First-principles data

Q: What does rev-vdW-DF2//r²SCAN+rVV10 give for the reaction Ru(tmm)(CO)3 → Ru(tmm)(CO)2* + CO (Ru(tmm)(CO)3 = tricarbonyl(trimethylenemethane)ruthenium) at a full inhibitor layer of benzoic acid (bound by PhCOOH + OH* → C7H5O2* + H2O; 0.7 per nm²) on model SiOCH: methylated a-SiO$_2$, 2.8 Si-CH$_3$ nm⁻², 1.4 OH nm⁻² (1.45 nm² cell) (remark: not checked against measurements; one patch of a glass that a learned potential made; the slab may have a lower form)?
A: The transition-state energy (relative to the separated reactants) is 1.16 eV, the activation barrier (from the adsorbed state) is 1.71 eV, the shift of the transition-state energy by the inhibitor (inhibited less uninhibited surface, each at its best site) is -0.04 eV, the reaction energy (from the separated reactants to the adsorbed products) is 0.83 eV and the reaction energy (from the separated reactants to the separated products) is 1.15 eV.

Task: estimate the optB88-vdW//r²SCAN+rVV10 result for the reaction RuCp2 → C10H9Ru* + H* (by C-H scission; RuCp2 = bis(cyclopentadienyl)ruthenium) at a full inhibitor layer of butanal (bound by butanal → C4H7O* + ½ H2; 3.8 per nm²), less one molecule per cell, on Ru (0001), bare (1.57 nm² cell) (remark: not checked against measurements; the inhibitors move aside, over an unknown barrier).
Answer: transition-state energy (relative to the separated reactants) -0.43 eV, activation barrier (from the adsorbed state) 0.59 eV, shift of the transition-state energy by the inhibitor (inhibited less uninhibited surface, each at its best site) 1.13 eV and reaction energy (from the separated reactants to the adsorbed products) -1.25 eV